amorphous As23In7S70 by r2SCAN+rVV10 (remark: a learned potential made the glass) -> density 2.993 g/cm3, modulus of elasticity in tension 15.1 GPa, average CN 2.54, bond length averaged over all bonds 2.319 angstrom, energy of formation from the elements -0.110 eV per atom